First-principles data

ordered W0.625Mo0.375 in No. 155; OFR2; density of states N(E) averaged over approximately E_F ± 0.4 eV 0.507 states/eV per atom
BaInAuGe2 in No. 107; r2SCAN meta-GGA; density of states N(E) averaged over approximately E_F ± 0.4 eV 0.347 states/eV per atom
Sc9ZrIn2 in P4/mmm, Y substituting for Sc (site 1 of 4), 1 in 18; DFT (PBEsol); density of states N(E) averaged over approximately E_F ± 0.4 eV 1.365 states/eV per atom
CdSn7O8 in P4mm, Sb substituting for Sn (site 1 of 7), 1 in 14; r2SCAN+rVV10; density of states N(E) averaged over approximately E_F ± 0.4 eV 0.137 states/eV per atom
Zr3AlS in Cmcm, neutral Zr vacancy (15-fold site), 30-atom cell; DFT (PBEsol); density of states N(E) averaged over approximately E_F ± 0.4 eV 0.703 states/eV per atom
PtBiSb in P213; HSE06 hybrid DFT; density of states N(E) averaged over approximately E_F ± 0.4 eV 0.190 states/eV per atom
Nb3NiSe6 in No. 182, gallium incorporated on the nickel sublattice (Ga_Ni), 1 out of 4; BEEF-vdW (remark: not the ground state); density of states N(E) averaged over approximately E_F ± 0.4 eV 0.589 states/eV per atom; near-E_F spin polarization 0.07 %; total magnetic moment per cell 4.583 Bohr magnetons; maximum spin magnetic moment on a single atom 0.810 Bohr magnetons
Rh3Bi2S2 in I213, neutral H interstitial, 28-atom cell; HSE06 hybrid DFT (remark: doubtful: the cells may differ in a second way, such as a distortion that only some of them made, so their differences needn't come from the stated change); density of states N(E) averaged over approximately E_F ± 0.4 eV 0.298 states/eV per atom
Hf4ZnInC2 in No. 187, germanium incorporated on the indium sublattice (Ge_In), 1 out of 4; HSE06 hybrid DFT; density of states N(E) averaged over approximately E_F ± 0.4 eV 0.337 states/eV per atom
VNiP in P-62m, Se substituting for P (3-fold site), 1 in 9; AM05; density of states N(E) averaged over approximately E_F ± 0.4 eV 0.957 states/eV per atom
Y4BiAsTe2 in No. 10, neutral vacancy on the bismuth sublattice (V_Bi), simulation box of 32 atoms; MGGAC; density of states N(E) averaged over approximately E_F ± 0.4 eV 0.436 states/eV per atom
α-copper(II) orthovanadate, chlorine incorporated on the oxygen sublattice (Cl_O) (site 2 of 4), 1 out of 16; DFT (PBEsol); density of states N(E) averaged over approximately E_F ± 0.4 eV 0.279 states/eV per atom; near-E_F spin polarization -19.30 %; maximum spin magnetic moment on a single atom 0.408 Bohr magnetons
1T-tantalum disulphide; SCAN+rVV10; density of states N(E) averaged over approximately E_F ± 0.4 eV 0.447 states/eV per atom
HfZr3NbN5 in No. 107, neutral antisite hafnium on the zirconium sublattice (Hf_Zr) (site 2 of 3), simulation box of 50 atoms; DFT (PBEsol) (remark: doubtful); density of states N(E) averaged over approximately E_F ± 0.4 eV 0.357 states/eV per atom
NiSiP2 in P-4m2, neutral P-on-Ni antisite, 32-atom cell; HISS; density of states N(E) averaged over approximately E_F ± 0.4 eV 0.170 states/eV per atom
GeSiC in No. 1, arsenic incorporated on the germanium sublattice (As_Ge) (site 3 of 4), 1 out of 8; HSE06 hybrid DFT; density of states N(E) averaged over approximately E_F ± 0.4 eV 0.070 states/eV per atom
Ga3Al3N4As2 in No. 156, lead incorporated on the aluminum sublattice (Pb_Al) (next to 3 N), 1 out of 9; HSE06 hybrid DFT; density of states N(E) averaged over approximately E_F ± 0.4 eV 0.066 states/eV per atom
V4CuAgGa2 in No. 6; rev-vdW-DF2; density of states N(E) averaged over approximately E_F ± 0.4 eV 0.744 states/eV per atom
Ni2CuAl4 in No. 12; HSE06 hybrid DFT; density of states N(E) averaged over approximately E_F ± 0.4 eV 0.232 states/eV per atom
Ba3LaFe2O9 in No. 164, neutral vacancy on the iron sublattice (V_Fe), simulation box of 30 atoms; PBEsol+SOC; density of states N(E) averaged over approximately E_F ± 0.4 eV 0.534 states/eV per atom; total magnetic moment per cell 9.921 Bohr magnetons; maximum spin magnetic moment on a single atom 2.338 Bohr magnetons; magnitude of the largest atomic orbital magnetic moment 0.007 Bohr magnetons
TiSbTe in No. 12; r2SCAN meta-GGA (remark: doubtful: the average over energy may be far from the value at the Fermi level itself, and can even change the other way); density of states N(E) averaged over approximately E_F ± 0.4 eV 0.252 states/eV per atom
BaMoWO6 in No. 149; r2SCAN+rVV10; density of states N(E) averaged over approximately E_F ± 0.4 eV 0.267 states/eV per atom; near-E_F spin polarization 99.22 %; maximum spin magnetic moment on a single atom 1.569 Bohr magnetons
Ta7Nb9 in Pm-3m, neutral Ta vacancy (site 3 of 3), 32-atom cell; optB86b-vdW; density of states N(E) averaged over approximately E_F ± 0.4 eV 1.223 states/eV per atom
ordered In0.25Ga0.75 in No. 99, cadmium incorporated on the indium sublattice (Cd_In), 1 out of 8; PBEsol+D3 (remark: doubtful); density of states N(E) averaged over approximately E_F ± 0.4 eV 0.386 states/eV per atom
NbTeS in No. 8; HSE06+D3(BJ); density of states N(E) averaged over approximately E_F ± 0.4 eV 0.697 states/eV per atom
BaGa4Al3 in No. 123, zinc incorporated on the aluminum sublattice (Zn_Al) (8-fold site), 16.7% Zn doping; HSE06 hybrid DFT (remark: doubtful: the k-mesh, or the interpolation on it, may be too coarse); density of states N(E) averaged over approximately E_F ± 0.4 eV 0.216 states/eV per atom
Hf2TaS3Te3, antimony incorporated on the tellurium sublattice (Sb_Te) (site 2 of 3) in a sheet, 1 out of 9; HSE12s; density of states N(E) averaged over approximately E_F ± 0.4 eV 0.300 states/eV per atom
Hf6MnP2 in P-62m; MS-B86bl; density of states N(E) averaged over approximately E_F ± 0.4 eV 0.749 states/eV per atom; near-E_F spin polarization 1.60 %; maximum spin magnetic moment on a single atom 1.267 Bohr magnetons
Pt5Ga3 in No. 55; DFT (PBEsol); density of states N(E) averaged over approximately E_F ± 0.4 eV 0.300 states/eV per atom; G_H 54.46 GPa; E_Hill 150.6 GPa; ν_VRH 0.383; isotropic aggregate V_P 4.139 km/s; speed of sound (shear waves, polycrystal) 1.803 km/s
BaGaGe in P63/mmc, Si substituting for Ge, 6.25% Si; HSE06 hybrid DFT; density of states N(E) averaged over approximately E_F ± 0.4 eV 0.370 states/eV per atom
Ni3AuSb8 in No. 148, neutral antisite nickel on the antimony sublattice (Ni_Sb) (next to 3 Ni and 1 Sb), simulation box of 48 atoms; AM05; density of states N(E) averaged over approximately E_F ± 0.4 eV 0.471 states/eV per atom
CaNb2Ir2 in No. 139, neutral vacancy on the iridium sublattice (V_Ir), simulation box of 25 atoms; DFT (PBEsol); density of states N(E) averaged over approximately E_F ± 0.4 eV 0.630 states/eV per atom